compound  system  functional  d(Ge–Si) for the bond to the leaving group [Å]  unsigned wavenumber of the imaginary mode [1/cm]
second activated complex formed as F⁻ breaks the Ge–Si bond of GeH(OH)2-SiH3 (a cluster mimicking SiGe) in aqueous solution  3 further explicit waters, etchant at 1 mol/L, associative path; at this point: Ge-Si breaks  B3LYP-D4/C-PCM  3.362  55
the second transition state in the aqueous oxidation of the Ge-Si bond of Ge(GeH3)(SiH3)(OH)-SiH3 (a cluster model of SiGe) by peracetic acid  3 further explicit waters, etchant at 1 mol/L, multistep oxidation; at this point: H transfer  B3LYP-D4/C-PCM  2.415  474